First-principles data

According to DFT-HSE06, near-interface oxygen vacancy in a-HfO₂/a-SiO₂ (5.5 Å from interface 1 in a-HfO₂, coordinated by 3 Hf) (remark: one site in one model; a lower structure may be missing; this method missed its lab check) has a vertical trap level ET − EV(a-HfO₂) for charge +2 → +1 of 4.91 eV, a relaxation energy after the vertical transition from charge +2 to +1 of 1.19 eV, a vertical trap level ET − EV(a-HfO₂) for charge +1 → +2 of 2.45 eV, a relaxation energy after the vertical transition from charge +1 to +2 of 1.27 eV and a configuration-coordinate difference ΔQ between the +2 and +1 charge states of 6.0 amu^½ Å.

According to DFT-HSE06, H_i near the a-HfO₂/a-Al₂O₃ interface (0.8 Å inside a-Al₂O₃ from interface 2, coordinated by 1 O (q = +1) or 2 Hf (q = -1)) (remark: one site in one model; a metastable level; the H stays a proton, with its electrons on the stack's own atoms; not converged with the cell's size; a charge may be bound only by the small cell; this method missed its lab check; includes rebonding) has a vertical trap level ET − EV(a-HfO₂) for charge -1 → 0 of -0.04 eV, a relaxation energy after the vertical transition from charge -1 to 0 of 1.82 eV and a configuration-coordinate difference ΔQ between the 0 and -1 charge states of 7.4 amu^½ Å.